Calculated properties

According to DFT (PBEsol), the band of the bend of OH bonded to Si (5 modes per cell) at the reacting site before the step O-H* + MoO2Cl2 → O-MoO2Cl* + HCl on Si(111), with one OH on each top Si atom (1.2 nm² cell) (remark: not checked against measurements; an idealized termination; rough, from few k-points) has an infrared intensity (per cell, summed over both in-plane directions) of 420 km/mol.
At the DFT (r2SCAN) level, an O atom (bonded to 4 In; to 3 In and 1 Ga without the defect; 3.94 Å from the defect) at interstitial H (charge -1; as a hydroxyl; nearest metals In at 2.5 Å, Ga at 2.7 Å, In at 2.8 Å, In at 2.8 Å and Ga at 2.9 Å) in amorphous In-Ga oxide (In:Ga = 2:1) (remark: such values missed their lab check; a learned potential made the glass; it may ionize in a larger cell; metals trap two of the electrons, and in HSE06 such forms are almost never as stable as charge +1; includes a lasting rearrangement of the glass) shows a quadrupole coupling C_Q of ¹⁷O of 1.75 MHz and a field-gradient asymmetry η of 0.42.
At the DFT (r2SCAN) level, an O atom (bonded to 2 In and 2 Zn; 3.99 Å from the defect) at an O vacancy (charge +2; the missing O was bonded to 3 In and 1 Zn; nearest metals Zn at 2.1 Å, In at 2.4 Å, In at 2.5 Å, In at 2.6 Å and In at 3.1 Å) in indium zinc oxide (amorphous, 5 In per 1 Zn) (remark: such values missed their lab check; a learned potential made the glass) shows a quadrupole coupling C_Q of ¹⁷O of 1.34 MHz and a field-gradient asymmetry η of 0.86.
According to r2SCAN-D4//ωB97X-D3(BJ), the precursor complex in the gas-phase ligand metathesis of PtHF5 with AlH3 giving PtH2F4 and AlH2F (total spin 1) (remark: not checked against measurements; a species has a lower, rearranged form; strong spin-orbit coupling is left out) has an enthalpy at 298 K relative to the separated reactants of -371.7 kJ/mol.
At the DFT (PBEsol) level, tungsten substituted on a Ti site at the CSL interface between C54-type TiSi2(001) and bcc Ta(110) (one solute per 1.18 nm² of interface, 6:15 commensurate surface cells, twist angle 10.7°, in-plane strains of 1.6% and 0.2% in Ta, axes chosen so that a < b < c) (remark: not checked against measurements; an idealized interface, with no sites tried inside the Ta) shows a segregation energy from a substitutional site in bulk TiSi2 (negative if bound) (most stable site) of -0.07 eV.
At the DFT (r2SCAN) level, a regular O atom near the interface of SiO2 on Si(110) (0.7 Å into the amorphous SiO2 from interface 1, total charge +1, reaction: H in a bond of the channel → H on the interface's O) (remark: one path at one site in one model; the reactants have a lower arrangement; only H's modes are counted; not checked against measurements) shows a zero-point correction to the forward barrier (with hydrogen) of -0.090 eV, a zero-point correction to the forward barrier (with deuterium) of -0.064 eV, a zero-point correction to the reverse barrier (with hydrogen) of -0.176 eV, a zero-point correction to the reverse barrier (with deuterium) of -0.124 eV, a zero-point correction to the reaction energy (with hydrogen) of 0.086 eV and a zero-point correction to the reaction energy (with deuterium) of 0.061 eV.
At the hybrid DFT (HSE06) level, the Mg_Hf-H_i associate in ordered Hf0.5Zr0.5O2 in Pc, #7 (overall spin moment 0 μB when the defect charge is +1, 1 μB when it is 0) (remark: one charge is never the lowest (negative U); one vibration describes it poorly; such values missed their lab check) shows an effective phonon energy (charge +1, along the +1/0 configuration coordinate) of 76 meV and an effective phonon energy (charge 0, along the +1/0 configuration coordinate) of 34 meV.
According to PBEsol (partly with r2SCAN force constants) + T-matrix and Boltzmann transport, a Sr_Zn center in ZnO (neutral defect, directionally averaged) (remark: the same calculation in r2SCAN missed its lab check) has a threshold defect concentration (lowering the lattice thermal conductivity at 300 K by 10%) of 9.9e+18 cm⁻³ and a threshold defect concentration (lowering the lattice thermal conductivity at 300 K by 50%) of 2.4e+20 cm⁻³.